{"compound": "TaNbS5 (tantalum niobium sulfide)", "space_group": "C2, monoclinic", "method": "r2SCAN meta-GGA", "average electron effective mass [mₑ]": 0.27}
{"compound": "La6As2SbP3", "space_group": "C2/m, monoclinic", "method": "r2SCAN meta-GGA", "volume [Å³/atom]": 29.7}
{"compound": "WO2 (tungsten oxide)", "space_group": "Fm-3m, cubic", "expt.": "WO2 (P21/c): formation enthalpy -137 kcal/mol", "method": "r²SCAN+rVV10", "remark": "doubtful: it includes the strain energy of another functional's geometry", "formation energy from the elements [eV atom⁻¹]": -1.61}
{"compound": "Sr4Mg3Al intermetallic", "space_group": "P4/mmm, tetragonal", "method": "r²SCAN+SOC", "average DOS within approximately ±0.4 eV of the Fermi level [states/eV per atom]": 0.738}
{"compound": "(110) ZnPo surface", "space_group": "F-43m, cubic", "system": "t_film = 20.0 Å", "method": "r2SCAN meta-GGA", "VBM depth below vacuum [eV]": 4.87}
{"compound": "Zr6RuTe2 (zirconium ruthenium telluride)", "space_group": "P31m, trigonal", "system": "S_Te center, 1 in every 6 substituted", "method": "PET-OMat-S (machine-learned potential)", "substitutional energy [eV]": -0.68}
{"compound": "ordered Cs2SeTe1.5S0.5", "space_group": "P1, triclinic", "method": "r2SCAN meta-GGA", "average electron effective mass [mₑ]": 0.49}
{"compound": "Na2ScCrO4 (sodium scandium chromium oxide)", "space_group": "P2/m, monoclinic", "method": "PBEsol+DMFT", "long-time d-shell moment in the paramagnet (maximum over sites) [μB]": 2.929, "maximum short-time (τ = 0) d-shell moment [μB]": 3.068}
{"compound": "MnFe2Pd4Ni5 intermetallic", "space_group": "P4mm, tetragonal", "system": "Ni_Fe^0 center (next to 4 Ni and 8 Pd), 48 atoms per supercell, pure elements as reference", "method": "SevenNet-0 (machine-learned potential)", "E_f [eV]": 0.35}
{"compound": "Ir3Co4Pt intermetallic", "space_group": "P4mm, tetragonal", "system": "(110) face, t_film = 5.6 Å", "method": "DFT (PBEsol)", "net magnetic moment μ [μ_B/atom]": 0.83}
{"compound": "ZrAu intermetallic", "space_group": "P4/mmm, tetragonal", "system": "Pt_Au center, 1 in every 16 substituted", "method": "HSE06 hybrid DFT", "substitutional energy [eV]": -1.12}
{"compound": "SnTeS4", "space_group": "P2/m, monoclinic", "system": "free-standing 2D crystal, 2 layers thick", "method": "HSE12s", "electron affinity (EA) [eV]": 4.99}
{"compound": "WRuO4 (tungsten ruthenium oxide)", "space_group": "Cmmm, orthorhombic", "system": "(010) face, t_film = 10.3 Å", "method": "DFT (PBEsol)", "surface energy per unit area [J/m²]": 1.22}
{"compound": "VO", "system": "(11-20) film, about 9 Å thick", "method": "PBEsol+DMFT", "calculated bandgap [eV]": 0.00}
{"compound": "ordered Cd0.2Hg0.8S0.2Se0.8", "space_group": "F222, orthorhombic", "system": "Zn_Hg center (next to 4 Se), 1 in every 12 substituted", "method": "r2SCAN meta-GGA", "unit cell dimension a [Å]": 6.091, "unit cell dimension b [Å]": 6.093, "length of lattice vector c [Å]": 30.38, "⟨d⟩ from the doped site to its 4 NNs [Å]": 2.469, "relative variation of the volume per atom [%]": -1.740}
{"compound": "MoMnFeAl intermetallic", "space_group": "F-43m, cubic", "system": "Cd_Mn center, 1 in every 8 substituted", "method": "WC", "average DOS within approximately ±0.4 eV of the Fermi level [states/eV per atom]": 0.594}